DFT results

At the PBE0@PBE level, monoclinic ordered KNaSi0.25Ge0.75As2 [C2, monoclinic] (-3.6% (001) biaxial strain) shows a theoretical energy gap of 2.07 eV.

At the DFT (LDA) level, CuInGeS4 [I-4] shows a theoretical energy gap of 1.21 eV.

According to hybrid DFT (HSE06), HfSiO4 [F-43m] has a theoretical energy gap of 6.36 eV. When HfSiO4 (amorphous) is measured, the band gap is 6.0 eV.

According to PBE0, monoclinic ZrPtSe4 (zirconium platinum selenide) [P2/m, monoclinic] (under 3 GPa) has a theoretical energy gap of 0.00 eV.